{"formula": "monoclinic Sn2HfF8", "sg": "C2/m", "case": "2D form, 2 layers", "xc": "MS-PBEl", "theoretical bandgap energy [eV]": 4.62}
{"formula": "Hf3ZrO8", "sg": "P-42m", "xc": "B3PW91", "theoretical bandgap energy [eV]": 5.95}
{"formula": "La3Pt3InSn2", "sg": "Amm2", "xc": "LDA (VWN)", "theoretical bandgap energy [eV]": 0.00}
{"formula": "Cr3Rh4", "sg": "C2/m", "xc": "GGA-PBEsol", "theoretical bandgap energy [eV]": 0.00}
{"formula": "CoTeBr", "sg": "Pmmn", "case": "sheet, 2 layers", "xc": "rVV10", "theoretical bandgap energy [eV]": 0.00}
{"formula": "tetragonal CaRuCoSi2", "sg": "I-4m2", "xc": "HSEsol", "theoretical bandgap energy [eV]": 0.00}
{"formula": "CaNbSn", "sg": "I4/mmm", "xc": "r2SCAN meta-GGA", "theoretical bandgap energy [eV]": 0.00}
{"formula": "Rh2Ga5", "sg": "C2/c", "case": "(001) surface, 3.6 Å film", "xc": "HSE06 hybrid DFT", "theoretical bandgap energy [eV]": 0.00}